Relaxed structures from a DFT study of F on N's site at the threading mixed (a+c) dislocation in GaN (P63mc)

They can include metastable forms and reference structures, such as a clean host or a free molecule. Learned potentials proposed many of the starting structures, and made any amorphous part.

The defect in the dipole's cell (FGa336N335), relaxed in r2SCAN:
672
Lattice="19.2073 -19.3712 2.4399 18.9034 19.3712 -3.2153 0 0 10.3674" pbc="T T T"
N 16.965 11.975 -1.863
N 21.717 9.212 -1.773
N 20.175 11.978 -1.755
N 23.339 11.997 -1.792
N 15.496 14.813 -1.81
N 18.734 14.759 -1.656
N 21.922 14.762 -1.635
Ga 28.041 7.473 -1.51
Ga 13.682 10.141 -1.544
Ga 26.45 10.177 -1.372
N 20.623 17.535 -1.43
N 17.447 17.564 -1.442
Ga 16.902 10.101 -1.271
Ga 15.352 12.922 -1.31
Ga 24.922 7.429 -1.199
Ga 23.305 10.161 -1.178
Ga 24.938 12.923 -1.185
Ga 26.635 4.722 -1.126
Ga 18.557 7.342 -1.136
Ga 21.768 7.387 -1.081
Ga 20.123 10.127 -1.145
Ga 18.581 12.89 -1.125
Ga 21.778 12.907 -1.087
Ga 17.165 15.691 -0.997
Ga 20.348 4.611 -0.906
Ga 23.524 4.651 -0.932
Ga 20.362 15.671 -0.936
Ga 28.584 2.1 -0.79
Ga 25.465 1.921 -0.685
Ga 19.075 18.452 -0.713
Ga 35.312 0.971 -0.619
Ga 32.201 1.217 -0.619
Ga 19.151 1.824 -0.616
Ga 22.312 1.869 -0.623
Ga 30.285 -0.538 -0.525
N 32.554 4.801 -0.416
Ga 21.066 -0.923 -0.287
Ga 24.218 -0.885 -0.31
Ga 27.331 -0.787 -0.307
N 7.068 4.635 -0.277
Ga 12.851 0.54 -0.12
Ga 34.137 3.783 -0.13
N 10.346 4.567 -0.108
N 8.855 7.385 -0.058
Ga 26.212 -3.639 0.027
Ga 9.876 0.843 0.034
Ga 6.721 0.913 0.041
N 31.31 -4.427 0.148
Ga 3.551 0.919 0.052
N 10.522 10.191 0.106
N 12.117 7.31 0.225
Ga 16.798 -3.79 0.319
Ga 29.483 -3.61 0.254
Ga 5.428 3.692 0.265
Ga 8.643 3.66 0.334
N 29.55 4.816 0.274
Ga 28.017 -6.406 0.365
N 13.713 4.399 0.405
N 27.977 7.488 0.429
N 13.726 10.155 0.428
Ga 7.2 6.461 0.457
Ga 11.922 3.568 0.56
Ga 10.423 6.402 0.644
N 15.333 7.267 0.596
N 26.404 10.196 0.572
Ga 31.279 -6.326 0.746
N 12.203 -4.753 0.722
Ga 31.2 4.116 0.718
N 24.898 7.422 0.747
N 16.925 10.101 0.695
N 15.389 12.931 0.656
Ga 15.401 -6.572 0.83
N 26.606 4.693 0.82
N 18.574 7.32 0.827
N 20.121 10.128 0.812
N 23.282 10.169 0.773
N 18.579 12.906 0.835
N 24.893 12.954 0.763
N 10.64 -7.414 0.879
N 17.14 4.497 0.934
Ga 29.608 6.629 0.879
N 21.769 7.372 0.873
Ga 12.081 9.186 0.873
N 21.752 12.927 0.866
N 33.496 -1.694 0.974
N 23.536 4.623 1.02
Ga 13.674 6.275 1.021
N 17.146 15.714 0.963
N 20.327 15.702 1.021
N 28.637 2.011 1.148
N 20.376 4.577 1.054
Ga 28.02 9.289 1.059
Ga 13.711 12.021 1.083
N 7.548 -7.373 1.234
Ga 13.847 -4.052 1.184
Ga 15.285 9.154 1.195
N 19.04 18.489 1.241
Ga 12.275 -6.567 1.33
N 9.222 -4.651 1.265
Ga 33.159 -3.563 1.263
N 35.311 1.029 1.342
N 32.212 1.313 1.298
N 19.18 1.778 1.344
N 22.345 1.833 1.335
N 25.503 1.876 1.275
Ga 26.513 6.54 1.316
Ga 24.885 9.254 1.342
N 30.283 -0.576 1.389
N 16.021 1.632 1.36
Ga 28.214 3.849 1.416
Ga 16.961 6.391 1.41
Ga 18.521 9.186 1.408
Ga 16.95 11.956 1.355
Ga 23.344 11.994 1.442
Ga 15.488 14.758 1.407
Ga 10.69 -9.218 1.495
N 6.157 -4.599 1.495
Ga 23.383 6.482 1.524
Ga 21.726 9.223 1.458
Ga 20.165 11.97 1.472
N 11.202 -1.975 1.566
N 24.25 -0.924 1.645
N 27.362 -0.843 1.634
Ga 15.621 3.502 1.599
Ga 20.202 6.446 1.554
Ga 18.714 14.736 1.566
Ga 21.906 14.746 1.595
N 8.053 -1.841 1.684
N 14.77 -1.359 1.708
N 17.914 -1.055 1.728
N 21.092 -0.964 1.67
Ga 35.137 -0.857 1.746
Ga 25.152 3.74 1.69
Ga 9.161 -6.49 1.777
Ga 10.828 -3.813 1.847
N 4.889 -1.828 1.76
Ga 32.122 -0.623 1.836
N 12.835 0.571 1.809
Ga 18.825 3.65 1.752
Ga 22.012 3.699 1.777
N 34.122 3.864 1.804
Ga 17.434 17.533 1.782
Ga 20.599 17.513 1.797
N 23.036 -3.712 1.95
Ga 30.339 1.419 1.945
N 19.881 -3.746 2.024
N 26.235 -3.675 1.988
N 3.576 0.944 2.007
N 6.746 0.943 1.996
N 9.892 0.886 1.986
Ga 27.157 1.052 2.01
N 23.053 -14.729 2.124
Ga 7.763 -3.7 2.133
Ga 17.68 0.83 2.111
Ga 20.818 0.912 2.087
Ga 23.979 0.955 2.058
N 19.88 -14.725 2.187
N 21.626 -6.487 2.19
N 24.818 -6.464 2.174
N 29.466 -3.568 2.178
Ga 33.779 2.018 2.173
N 5.456 3.718 2.222
N 21.619 -11.983 2.268
N 24.818 -11.976 2.254
N 23.266 -9.229 2.262
N 26.483 -9.21 2.324
N 28.056 -6.418 2.329
N 16.777 -3.874 2.256
Ga 4.628 -3.687 2.254
Ga 29.016 -1.697 2.314
Ga 14.657 0.579 2.256
N 8.676 3.697 2.297
N 16.758 -14.66 2.37
N 18.464 -11.966 2.423
N 20.091 -9.245 2.356
N 18.479 -6.528 2.372
Ga 19.564 -1.881 2.445
Ga 22.722 -1.84 2.391
Ga 25.876 -1.794 2.394
Ga 12.884 -1.402 2.411
Ga 9.703 -0.999 2.388
N 7.224 6.483 2.417
Ga 19.585 -18.452 2.525
Ga 16.399 -2.028 2.536
Ga 3.338 -0.922 2.489
Ga 6.514 -0.927 2.452
N 11.956 3.594 2.519
N 31.091 3.797 2.533
N 16.94 -9.24 2.612
N 10.459 6.423 2.611
Ga 21.455 -15.687 2.723
N 15.337 -11.913 2.734
N 31.35 -6.325 2.721
Ga 21.494 -4.623 2.693
Ga 24.666 -4.59 2.67
Ga 11.561 1.697 2.718
Ga 2.02 1.845 2.733
Ga 5.196 1.849 2.712
Ga 8.376 1.816 2.727
Ga 18.311 -15.678 2.831
Ga 23.236 -7.377 2.845
N 15.342 -6.544 2.768
Ga 27.911 -4.517 2.795
N 29.549 6.566 2.812
N 12.117 9.184 2.846
Ga 20.047 -12.922 2.936
Ga 23.209 -12.913 2.853
Ga 21.689 -10.157 2.936
Ga 24.866 -10.135 2.913
Ga 20.088 -7.41 2.95
Ga 26.437 -7.342 2.904
Ga 18.393 -4.676 2.86
Ga 7.087 4.608 2.944
Ga 32.69 4.764 2.863
Ga 28.079 -10.127 3.041
N 13.786 -9.219 3.002
N 13.727 -3.766 3.001
N 13.736 6.289 3
N 27.971 9.259 2.999
Ga 18.546 -10.161 3.112
Ga 29.678 -7.293 3.149
Ga 10.352 4.524 3.105
N 13.723 12.044 3.056
Ga 16.923 -12.885 3.164
N 12.194 -11.868 3.184
Ga 16.97 -7.427 3.231
N 33.159 -3.597 3.203
Ga 8.843 7.368 3.158
N 15.313 9.156 3.166
N 12.213 -6.511 3.269
Ga 15.319 -4.708 3.328
N 26.46 6.491 3.26
N 24.857 9.235 3.289
Ga 10.487 10.175 3.317
N 16.965 11.974 3.322
Ga 15.413 -10.125 3.437
N 10.633 -9.187 3.435
Ga 31.441 -4.486 3.404
N 28.115 3.735 3.353
N 16.987 6.372 3.375
Ga 12.078 7.283 3.435
N 18.534 9.184 3.369
N 21.718 9.212 3.411
N 20.177 11.977 3.429
N 23.341 11.996 3.392
N 15.493 14.811 3.377
N 15.547 3.518 3.533
Ga 29.704 4.776 3.516
N 20.192 6.422 3.511
N 23.35 6.448 3.475
N 18.734 14.756 3.528
N 21.923 14.761 3.549
Ga 13.827 -12.779 3.559
N 25.087 3.681 3.637
Ga 13.758 4.409 3.645
Ga 13.682 10.142 3.639
Ga 13.84 -7.429 3.665
N 9.101 -6.449 3.719
N 35.113 -0.827 3.696
N 32.137 -0.673 3.713
N 18.781 3.62 3.71
N 21.963 3.655 3.731
Ga 28.052 7.465 3.681
N 17.453 17.554 3.742
N 10.734 -3.728 3.783
Ga 15.3 7.275 3.807
Ga 26.454 10.173 3.812
N 20.625 17.533 3.754
Ga 12.265 -10.087 3.862
N 30.209 1.244 3.851
Ga 16.903 10.1 3.913
Ga 15.351 12.92 3.873
Ga 12.349 -4.715 3.968
N 20.767 0.863 4.04
N 23.921 0.899 4.014
N 27.09 0.977 3.972
Ga 18.558 7.341 4.048
Ga 24.927 7.428 3.986
Ga 20.124 10.126 4.039
Ga 23.307 10.16 4.006
Ga 24.939 12.922 3.999
Ga 10.707 -7.4 4.123
N 7.697 -3.652 4.079
N 17.632 0.792 4.06
N 33.749 2.112 4.116
Ga 17.094 4.55 4.147
Ga 26.641 4.721 4.062
Ga 21.77 7.386 4.103
Ga 18.582 12.888 4.059
Ga 21.779 12.906 4.097
N 4.577 -3.649 4.206
Ga 33.489 -1.757 4.209
N 14.62 0.554 4.189
Ga 17.162 15.683 4.185
Ga 20.362 15.669 4.248
N 22.685 -1.888 4.347
N 29.023 -1.757 4.342
N 12.83 -1.324 4.348
N 9.645 -0.948 4.347
Ga 30.435 -0.558 4.338
Ga 20.35 4.611 4.278
Ga 23.528 4.65 4.253
N 19.519 -1.931 4.399
N 25.865 -1.843 4.353
N 3.291 -0.883 4.443
N 6.458 -0.882 4.408
Ga 28.611 2.079 4.397
N 19.602 -18.42 4.482
Ga 7.576 -7.376 4.475
Ga 9.253 -4.68 4.508
N 16.399 -2.103 4.486
Ga 35.242 0.986 4.55
Ga 25.47 1.92 4.506
Ga 19.079 18.448 4.472
N 21.452 -4.66 4.645
N 24.649 -4.62 4.631
Ga 15.995 1.711 4.582
Ga 19.153 1.824 4.568
Ga 22.315 1.869 4.562
N 21.477 -15.663 4.676
Ga 6.152 -4.617 4.731
N 11.498 1.78 4.677
N 1.972 1.883 4.687
N 5.153 1.888 4.668
N 8.337 1.863 4.684
Ga 31.89 1.862 4.739
N 18.323 -15.645 4.781
N 23.222 -12.895 4.807
N 23.221 -7.389 4.8
N 18.322 -4.728 4.804
N 27.92 -4.561 4.764
Ga 11.15 -2.065 4.799
Ga 27.401 -0.798 4.845
N 32.645 4.979 4.76
N 20.045 -12.902 4.886
N 21.68 -10.152 4.887
N 24.876 -10.129 4.871
N 20.049 -7.424 4.897
N 26.446 -7.354 4.867
Ga 8.023 -1.878 4.911
Ga 14.743 -1.276 4.946
Ga 17.895 -0.991 4.95
Ga 21.073 -0.922 4.896
Ga 24.239 -0.884 4.867
N 7.068 4.635 4.906
N 28.106 -10.123 5.007
Ga 4.862 -1.851 4.988
Ga 34.135 3.844 5.038
N 16.9 -12.853 5.105
N 18.517 -10.154 5.056
N 29.717 -7.305 5.122
Ga 12.851 0.539 5.064
N 10.346 4.567 5.075
N 8.856 7.384 5.125
Ga 18.054 -17.506 5.247
N 16.907 -7.448 5.173
Ga 23.017 -3.677 5.176
Ga 26.219 -3.637 5.211
Ga 9.877 0.842 5.217
Ga 3.547 0.919 5.234
Ga 6.72 0.913 5.224
N 15.207 -4.794 5.264
N 31.325 -4.418 5.333
Ga 19.871 -3.704 5.256
N 10.523 10.188 5.289
Ga 19.932 -14.758 5.422
Ga 23.088 -14.756 5.353
N 15.364 -10.124 5.374
Ga 21.627 -6.461 5.422
Ga 24.802 -6.437 5.4
Ga 29.495 -3.569 5.403
Ga 5.429 3.692 5.448
N 29.569 4.874 5.444
N 12.117 7.309 5.409
N 13.766 -12.781 5.487
Ga 21.649 -11.994 5.501
Ga 24.828 -11.986 5.48
Ga 23.271 -9.22 5.491
Ga 26.469 -9.205 5.545
Ga 28.022 -6.397 5.54
Ga 16.8 -3.788 5.502
Ga 8.644 3.659 5.518
Ga 16.836 -14.703 5.614
Ga 20.118 -9.236 5.593
N 13.768 -7.454 5.604
Ga 18.503 -6.498 5.612
Ga 31.219 3.954 5.641
N 13.713 4.399 5.589
Ga 7.2 6.46 5.641
N 27.984 7.501 5.618
N 13.726 10.154 5.612
Ga 18.516 -11.983 5.663
Ga 11.922 3.568 5.744
N 12.203 -10.105 5.799
Ga 10.423 6.401 5.828
N 15.333 7.267 5.78
N 26.402 10.201 5.755
N 15.383 12.939 5.841
Ga 16.99 -9.246 5.854
Ga 31.279 -6.322 5.924
N 12.203 -4.754 5.905
N 24.902 7.422 5.931
N 16.923 10.104 5.879
N 24.891 12.956 5.947
Ga 15.401 -11.937 5.98
Ga 15.403 -6.571 6.013
N 26.615 4.695 6.002
N 18.575 7.321 6.011
N 20.121 10.129 5.996
N 23.282 10.169 5.956
N 18.577 12.907 6.019
N 21.751 12.928 6.05
N 10.641 -7.415 6.062
N 17.141 4.498 6.118
Ga 29.629 6.637 6.061
N 21.771 7.372 6.057
Ga 12.082 9.184 6.057
N 17.139 15.714 6.146
Ga 13.846 -9.246 6.247
N 33.477 -1.708 6.175
N 20.379 4.577 6.238
N 23.544 4.621 6.205
Ga 13.674 6.274 6.205
Ga 28.019 9.298 6.241
N 20.324 15.701 6.204
Ga 13.71 12.019 6.268
Ga 12.278 -11.904 6.434
N 7.55 -7.376 6.417
N 9.223 -4.652 6.448
Ga 13.847 -4.054 6.364
Ga 33.13 -3.583 6.424
N 28.734 2.009 6.356
Ga 15.285 9.154 6.378
N 19.031 18.488 6.425
Ga 12.276 -6.568 6.513
N 35.326 1.01 6.51
N 16.022 1.632 6.543
N 19.185 1.779 6.527
N 22.356 1.833 6.519
N 25.533 1.873 6.464
Ga 26.523 6.544 6.495
Ga 24.886 9.255 6.525
Ga 16.947 11.96 6.539
F 30.386 -0.954 6.56
N 32.169 1.194 6.611
Ga 28.254 3.874 6.556
Ga 16.962 6.391 6.593
Ga 18.521 9.188 6.592
Ga 21.726 9.223 6.641
Ga 23.343 11.995 6.625
Ga 15.477 14.767 6.589
Ga 10.692 -9.22 6.677
N 6.158 -4.601 6.678
N 11.203 -1.975 6.749
Ga 20.203 6.447 6.738
Ga 23.387 6.481 6.707
Ga 20.164 11.971 6.655
Ga 18.71 14.737 6.75
N 24.265 -0.92 6.824
N 27.428 -0.846 6.808
Ga 15.623 3.502 6.783
Ga 21.904 14.747 6.778
N 4.89 -1.829 6.944
N 8.054 -1.842 6.868
N 14.773 -1.356 6.892
N 17.919 -1.053 6.911
N 21.101 -0.961 6.852
Ga 35.15 -0.872 6.92
Ga 18.827 3.65 6.936
Ga 25.168 3.74 6.873
Ga 9.162 -6.491 6.96
Ga 10.828 -3.813 7.031
N 12.836 0.571 6.993
Ga 22.018 3.7 6.96
N 34.096 3.84 6.981
Ga 17.42 17.529 6.967
Ga 20.594 17.512 6.981
N 23.043 -3.708 7.133
Ga 32.211 -0.595 7.09
N 17.997 -17.463 7.2
N 19.887 -3.741 7.207
N 26.247 -3.668 7.176
N 3.577 0.943 7.19
N 6.746 0.942 7.179
N 9.893 0.886 7.169
Ga 23.997 0.961 7.24
Ga 27.22 1.069 7.182
N 23.055 -14.73 7.307
Ga 7.763 -3.701 7.317
N 29.473 -3.599 7.346
Ga 17.683 0.832 7.294
Ga 20.825 0.914 7.27
Ga 30.519 1.976 7.343
Ga 33.822 1.986 7.3
N 19.886 -14.723 7.372
N 24.819 -11.977 7.437
N 23.268 -9.227 7.445
N 21.63 -6.483 7.373
N 24.822 -6.461 7.358
N 16.78 -3.869 7.438
Ga 4.628 -3.688 7.438
Ga 14.657 0.58 7.439
N 5.454 3.718 7.406
N 21.623 -11.981 7.452
N 20.097 -9.239 7.539
N 26.483 -9.214 7.507
N 28.057 -6.437 7.506
N 8.676 3.697 7.481
N 16.787 -14.636 7.556
N 18.475 -11.955 7.607
N 18.486 -6.519 7.554
Ga 19.569 -1.877 7.628
Ga 22.729 -1.836 7.574
Ga 25.875 -1.78 7.567
Ga 28.851 -1.846 7.636
Ga 12.887 -1.405 7.596
Ga 9.704 -1 7.571
Ga 6.514 -0.928 7.636
N 7.223 6.482 7.601
Ga 19.569 -18.449 7.705
Ga 16.402 -2.024 7.719
Ga 3.34 -0.923 7.673
N 11.956 3.594 7.703
N 31.008 3.834 7.657
N 16.954 -9.217 7.794
N 10.459 6.422 7.795
Ga 21.456 -15.687 7.906
N 15.363 -11.858 7.918
N 31.349 -6.329 7.902
Ga 21.498 -4.619 7.876
Ga 24.669 -4.585 7.854
Ga 11.561 1.696 7.902
Ga 2.023 1.844 7.915
Ga 5.197 1.849 7.896
Ga 8.376 1.816 7.911
Ga 18.312 -15.678 8.015
Ga 23.21 -12.914 8.036
Ga 23.238 -7.374 8.029
N 15.346 -6.533 7.952
Ga 18.397 -4.669 8.043
Ga 27.908 -4.559 7.979
Ga 32.63 4.706 7.991
N 29.538 6.574 8.006
N 12.117 9.183 8.029
Ga 20.049 -12.92 8.119
Ga 21.691 -10.156 8.12
Ga 24.866 -10.137 8.097
Ga 20.091 -7.405 8.133
Ga 26.434 -7.35 8.088
Ga 7.086 4.607 8.128
Ga 28.079 -10.129 8.225
N 13.791 -9.2 8.186
N 13.727 -3.758 8.181
N 13.736 6.288 8.183
N 27.966 9.267 8.183
N 13.723 12.044 8.24
Ga 16.925 -12.864 8.344
Ga 18.55 -10.153 8.295
Ga 29.68 -7.302 8.335
Ga 10.352 4.523 8.288
Ga 8.843 7.366 8.342
N 12.198 -11.827 8.371
Ga 16.976 -7.411 8.415
N 33.135 -3.576 8.384
N 26.454 6.493 8.442
N 15.313 9.156 8.35
N 12.212 -6.502 8.452
Ga 15.32 -4.698 8.51
N 28.106 3.744 8.515
N 24.855 9.237 8.472
Ga 10.486 10.173 8.502
Ga 15.426 -10.092 8.621
N 10.627 -9.17 8.617
Ga 31.436 -4.501 8.598
N 16.986 6.372 8.559
Ga 12.078 7.283 8.619
N 18.533 9.184 8.553
N 15.546 3.518 8.717
Ga 29.686 4.793 8.702
N 20.19 6.422 8.694
N 23.347 6.448 8.658
Ga 13.841 -12.707 8.766
Ga 13.842 -7.414 8.849
N 25.082 3.681 8.819
Ga 13.757 4.409 8.828
N 9.097 -6.443 8.903
N 35.087 -0.831 8.872
N 18.779 3.62 8.893
N 21.96 3.655 8.914
Ga 12.263 -10.058 9.044
N 10.732 -3.725 8.967
N 32.034 -0.656 8.984
Ga 15.3 7.275 8.99
N 27.088 0.974 9.136
N 30.281 1.337 9.147
Ga 12.35 -4.707 9.152
N 17.631 0.792 9.244
N 20.764 0.862 9.223
N 23.917 0.897 9.195
N 33.816 2.074 9.249
Ga 10.705 -7.389 9.308
N 7.695 -3.649 9.263
Ga 17.093 4.55 9.331
N 4.575 -3.648 9.389
Ga 33.463 -1.776 9.399
N 14.62 0.554 9.373
N 22.672 -1.891 9.528
N 25.831 -1.847 9.522
N 28.927 -1.785 9.523
N 12.829 -1.323 9.532
N 9.643 -0.946 9.53
N 19.514 -1.933 9.582
N 3.287 -0.883 9.627
N 6.456 -0.881 9.591
N 19.607 -18.425 9.663
Ga 7.574 -7.373 9.658
Ga 9.251 -4.676 9.692
N 16.396 -2.104 9.67
N 21.448 -4.662 9.828
N 24.644 -4.623 9.814
Ga 15.994 1.711 9.765
N 21.473 -15.664 9.861
Ga 6.15 -4.615 9.914
N 27.91 -4.576 9.945
N 11.498 1.781 9.86
N 1.978 1.884 9.87
N 5.155 1.889 9.851
N 8.337 1.864 9.868
N 18.314 -15.65 9.967
N 23.22 -12.896 9.991
N 23.219 -7.39 9.984
N 18.319 -4.731 9.988
Ga 11.148 -2.062 9.983
N 20.041 -12.905 10.07
N 21.677 -10.154 10.071
N 24.873 -10.131 10.055
N 20.046 -7.427 10.081
N 26.443 -7.358 10.051
Ga 8.021 -1.876 10.094
Ga 14.741 -1.277 10.13
Ga 17.892 -0.992 10.134
N 18.511 -10.16 10.241
N 28.105 -10.125 10.191
Ga 4.86 -1.85 10.172
N 16.891 -12.866 10.29
N 29.715 -7.309 10.307
Ga 18.064 -17.513 10.42
N 16.903 -7.454 10.358
N 15.204 -4.794 10.447
Ga 19.868 -3.706 10.441
Ga 23.013 -3.679 10.361
Ga 23.086 -14.757 10.536
Ga 19.926 -14.761 10.605
N 15.356 -10.137 10.564
Ga 21.624 -6.463 10.606
Ga 24.799 -6.439 10.584
N 13.75 -12.812 10.707
Ga 21.645 -11.996 10.684
Ga 24.826 -11.987 10.663
Ga 23.269 -9.222 10.675
Ga 26.467 -9.208 10.73
Ga 16.816 -14.716 10.793
Ga 18.508 -11.99 10.845
Ga 20.113 -9.24 10.776
N 13.766 -7.455 10.789
Ga 18.5 -6.502 10.797
N 12.2 -10.103 10.984
Ga 16.984 -9.254 11.039
Ga 15.393 -11.955 11.164
Ga 13.844 -9.248 11.431
Ga 12.267 -11.901 11.614
N 18.02 -17.466 12.378
